Calculated properties

Compound, System, Functional, Remark, ¹⁷O NMR quadrupolar coupling parameter C_Q [MHz]
amorphous InGaZnO4 of low density (5.24 g/cm³), "O atom (bonded to 1 In and 3 Zn; 2.90 Å from the defect) at an O vacancy holding one H (charge -1; as H on metal; the missing O was bonded to 1 In, 1 Ga and 1 Zn; nearest metals Ga at 1.7 Å, Zn at 1.9 Å, Zn at 2.9 Å, In at 3.2 Å and In at 3.6 Å)", LAK on r2SCAN geometries, "such values missed their lab check; a learned potential made the glass; it may ionize in a larger cell; metals trap two of the electrons, and in HSE06 such forms are almost never as stable as charge +1", 2.51